Calculated properties

* Lu2TiO5 (Pnma), (001) surface, ending in O over Lu: r²SCAN offset of occupied surface levels above the VB edge 0.91 eV, half the trace of the surface stress tensor (tensile positive) 2.2 N/m
* Al6Ca10Ge9 (R-3m), (01-12) facet, outermost layer Al, subsurface Ge, from the bulk band edges: HSE conduction band minimum below the vacuum level 3.24 eV
* Ag3P11 (Cm), (20-1) facet, outermost layer Ag, subsurface P, from the bulk band edges: HSE VBM depth below vacuum 5.24 eV
* InSbSe3 (Pnma), (103) surface, ending in Se over Sb, Se, 2 Se, Se, InSe and Sb: r2SCAN+rVV10 surface relaxation Δz of the outer Se atoms (relative to the slab center, outward positive) 0.39 Å